formula	symmetry	case	functional	remark	result	observed
beta-MnB	-	two-up, two-down spin sequence	LDA	-	magnetization M 0.00 μ_B/atom	MnB (Pnma): saturation moment per atom 0.96 μB
Bi6O8Se	R-3	-	MACE-MPA-0 (machine-learned potential)	-	lowest zone-centre optic mode frequency (negative when imaginary) 13.72 1/cm	-
Sc6S2OSe6	Imm2	-3.6% biaxial strain in the (001) plane	HSE06	-	calculated minimum direct energy gap 3.305 eV; strain energy 7.211 meV atom⁻¹; ⟨σ_∥⟩ (tension positive) -1.075 GPa	-
Ru2PtNiAl4	P4mm	-	PBEsol	-	bulk modulus B 201 GPa	-
NbNi4	R-3m	-	HSE06	doubtful: the cell isn't fully relaxed	density of states N(E) averaged over approximately E_F ± 0.2 eV 0.462 states/eV per atom; spin polarization P close to the Fermi level -26.49 %; highest spin magnetic moment among all atomic sites 0.938 Bohr magnetons	-
Ge₂H₁₂B₂N₂	P2₁/c, No. 14	-	rVV10	-	mean atomic volume 9.6 A^3/atom	-
Ni7Ag2	P-62m	on the lattice of Ni7Cu2	BLYP	-	calculated bandgap 0.00 eV	-
InGaAl3Sb5	Cm	-	GAM	doubtful: the gap is so narrow that the bands may be inverted	m_e* 0.02 mₑ	-